{"compound": "single Nb adatom supported on a WSe2 monolayer sheet", "method": "r2SCAN+rVV10", "remark": "this method missed its lab check on metal adatoms; the adatom is metastable, as it's lower once it enters or rearranges the surface; the program warned about an electronic state", "adatom adsorption energy, E_ads = E(slab+atom) − E(slab) − E(atom) [eV]": -1.684}
{"compound": "parallel bilayer of GaS with its upper layer shifted 5/12 of the cell's long diagonal from AbbA AbbA stacking", "system": "at +4% biaxial strain, sites lettered from the bottom, anions in capitals, AbbA BccB is at 1/3", "method": "r2SCAN+rVV10", "remark": "not checked against measurements", "ΔE vs. AbbA BccB stacking [meV per unit cell]": 9.65, "d_int (distance between the layers' facing atomic planes) [Å]": 3.192, "potential step (top vacuum minus bottom vacuum) [mV]": 2.8}
{"compound": "monoclinic hafnia", "system": "Ba at the Hf position neighboring Ta at the Hf position, charge -2, spin 1/2, about C1 symmetry, nucleus: Ta with 7 O at 1.94 to 2.35 Å, part of the defect and with the most spin", "method": "HSE06", "net spin within the atom's Voronoi cell [electrons]": 0.669, "local s-channel spin population (PAW-sphere projection) [electrons]": 0.081, "PAW-sphere p spin population of the atom [electrons]": 0.001, "Nd↑ − Nd↓ in the atom's PAW sphere [electrons]": 0.658, "atomic f spin population ρf (PAW sphere) [electrons]": 0.001}
{"compound": "ZrSiO4 glass", "system": "one Kr atom, lowest-energy site in one cell, centered 2.76 Å from the nearest atom of the pristine glass, shortest contact Kr–O 3.09 Å", "method": "PBE0-D3(BJ) on r2SCAN+rVV10 geometries", "remark": "not checked against measurements; a learned potential made the glass; bonds of the glass change", "binding energy of the dissolved species in the host (free gas as zero, negative if bound) [eV]": 0.09}
{"compound": "amorphous indium-zinc oxide (1:1 In:Zn)", "system": "In atom (bonded to 5 O; 3.48 Å from the defect) at interstitial H (charge -1; as a hydroxyl; nearest metals Zn at 2.3 Å, In at 2.5 Å, Zn at 2.5 Å, Zn at 2.7 Å and In at 3.0 Å)", "method": "r2SCAN", "remark": "not checked against measurements; a learned potential made the glass; it may ionize in a larger cell; metals trap two of the electrons, and in HSE06 such forms are almost never as stable as charge +1; includes a lasting rearrangement of the glass; without the cell's charged background, about 0.2 eV higher per unit of positive charge; with the core hole its sign may differ", "In 1s binding energy shift in the initial-state approximation, relative to the In mean in the pristine film [eV]": 0.04, "initial-state chemical shift of the In 1s XPS binding energy from the same atom's defect-free value [eV]": 0.09}
{"compound": "the reactant complex of the gas-phase protolysis HfF4 + CH3CH2OH → Hf(CH3CH2O)F3 + HF", "system": "singlet", "method": "PBE0-D3(BJ)//ωB97X-D3(BJ)", "remark": "not checked against measurements", "enthalpy minus the summed enthalpies of the isolated reactants, all at 298 K [kJ/mol]": -85.6}
{"compound": "Ta(N(CH3)2)4(NH2)(ads) → Ta(N(CH3)2)3(NH2)(ads) + N(CH3)2(ads) on the N-terminated ε-TaN(10-11) surface", "method": "RPBE//rev-vdW-DF2", "remark": "this method puts whole depositions too far uphill", "reaction energy for separately adsorbed reactants and products [eV]": -2.58}
{"compound": "gas-phase protolysis Pt(CH3)2CpI + HI → Pt(CH3)CpI2 + CH4", "method": "ωB97X-D3(BJ)", "relative entropy ΔS of the singlet TS in step 2 of 2 at 298 K and 1 bar (separated reactants as zero) [J/(mol K)]": -134.0, "ZPE(TS) − ΣZPE(separated reactants) for step 2 of 2 on the singlet path [kJ/mol]": 10.7}
{"compound": "Al(C2H5)2Cp adsorbed on Al/Cu-terminated θ-CuAl2(101)", "method": "rev-vdW-DF2", "remark": "this method missed its lab check", "formation energy (against Al(C2H5)2Cp(g)) [eV]": -1.35, "formation energy with Al(s), CH4(g) and H2(g) as reference states [eV]": 7.28}
{"compound": "an intermediate of the gas-phase ligand exchange Co(CH2CHCH2)(CO)3 + AlI3 → CoI(CO)3 + Al(CH2CHCH2)I2", "system": "singlet, with both the old and the new bonds", "method": "ωB97X-V", "d(Al–C) for the bond formed by the reaction [Å]": 1.98, "Mayer bond order of the Al–C bond formed in the reaction": 1.00}
{"compound": "a shorted capacitor of polar (Pca21) HfO2 (001) between Ti-ended TiN(111) electrodes", "system": "8 cation planes thick, rock-salt TiN strained to fit the film, abrupt single-domain model, polarization counted from cubic fluorite, with 1/2 O removed for each outermost cation at its top interface, polarized away from the top interface", "method": "TASK on r2SCAN+rVV10 geometries", "remark": "not checked against measurements", "internal electric field along the film normal (positive along the polarization) [MV/cm]": -0.2}
{"compound": "the reaction MoCl5* + SiH3* → MoCl4* + SiH3Cl* on Si-terminated Mo5Si3(110)", "method": "harmonic transition-state theory on RPBE//rev-vdW-DF2", "remark": "a much lower path may exist; only an estimate, as no saddle converged; further bonds break past the saddle", "200 °C forward rate constant per site at unit coverages, log10(k/s⁻¹)": -11.7, "300 °C forward rate constant per site at unit coverages, log10(k/s⁻¹)": -7.2, "400 °C forward rate constant per site at unit coverages, log10(k/s⁻¹)": -4.0}